Simulation summary

vanadium disilicide [P6222, hexagonal], Vac(Si) by RPBE (remark: the same calculation in r2SCAN missed its lab check on diffusion in compounds) => in-plane migration energy Em (⊥ c) 0.54 eV, basal-plane diffusion activation energy Q, E_f + Em, stoichiometric composition at 300 °C 2.46 eV, Em along c 0.69 eV, activation enthalpy for diffusion parallel to c, ΔHf + ΔHm, at stoichiometry and 300 °C 2.61 eV
Ti5Si3 [P63/mcm], Li migration by the interstitial mechanism by PBEsol on r²SCAN geometries (remark: not checked against measurements) => Em along [001] 0.22 eV, 3D migration barrier 2.22 eV, E_sol of Li at the highest saddle point (μ_Li = E_bulk) 2.10 eV